Computed values

In experiments on AlAs (F-43m), the band gap is 2.17 eV (298 K). Calculations on zinc-blende AlAs with HSE06 hybrid DFT yield a calculated energy band gap of 2.16 eV.

Calculations on a two-dimensional crystal of ordered GeTe0.5S0.5 with PW91 yield an ionization energy of 4.52 eV.

Calculations on a P-for-O substitution in α-Rh2O3 (P doping level: 8.33%) with DFT (PBE) yield a lattice constant a of 5.276 Å, a cell length c of 14.20 Å, an average distance from the dopant site to its 4 nearest neighbors of 2.170 Å and a relative change in volume per atom of 4.798 %.

Calculations on a neutral O-site vacancy (next to 2 Mg and 4 Zn) in ordered Mg0.25Zn0.75O (space group Pm-3m) (32-atom host supercell) with DFT (PBEsol) yield a mean outward relaxation of the nearest neighbours around the defect of -0.057 Å and a largest host-atom relaxation distance of 0.132 Å.

With vdW-DF, we obtain for the (11-20) surface of B2NP (space group R3m) (5.8 Å film) an ionization energy of 5.51 eV.

Calculations on SnCdPt2 (space group P-6m2) with PET-OMAD-S (machine-learned potential) yield a cell volume per atom of 19.9 Å^3/atom.

With DFT (PBEsol), we obtain for In3ScSi4O14 (space group C2) a crystal density of 4.594 g/cm³, a mean nearest-neighbour (NN) spacing of 1.722 Å, a lattice constant a of 10.28 Å, a cell length b of 8.619 Å, a cell length c of 6.602 Å and a lattice parameter β (conventional cell) of 116.2 deg.

Calculations on a neutral Ir-site vacancy in Al2IrLi (space group Fm-3m) (32-atom host supercell) with DFT (PBEsol) yield a N(E) within ~0.4 eV of E_F of 0.346 states/eV per atom.

Calculations on the (110) surface plane of CoMnVTi (space group P4mm) (6.2 Å thick layer) with DFT (PBEsol) yield a magnetic moment of 0.10 μ_B/atom.

With DFT (PBE), we obtain for a Cl-for-Br substitution in rock-salt NaBr (site fraction 1/16) a substitutional energy of -0.34 eV.

With DFT-LDA, we obtain for an Au-for-Ir substitution (next to 2 Ir, 2 Ni and 6 Si) in NiPtIr2Si4 (space group Pm) (site fraction 1/8) a N(E) within ~0.4 eV of E_F of 0.244 states/eV per atom.

With DFT (PBEsol), we obtain for Pb5AgLa (space group P4/mmm) a lattice constant a of 5.008 Å and a cell length c of 8.001 Å.